DFT results

According to DFT-HSE06, cesium silver zinc selenide (CsAgZnSe2) (Cmme) has a volume per atom of 30.4 Å^3/atom.

At the DFT-r2SCAN level, intermetallic Sr4Al5Cd (Amm2) shows a volume per atom of 30.1 Å^3/atom.

At the DFT-HSE06 level, Ca4Ni4Pb (C2/m) shows a volume per atom of 21.8 Å^3/atom.

According to DFT-r2SCAN, VMnCo4Ga2 (R-3m) (R-3m order with 50% unlike pairs) has a volume per atom of 11.7 Å^3/atom.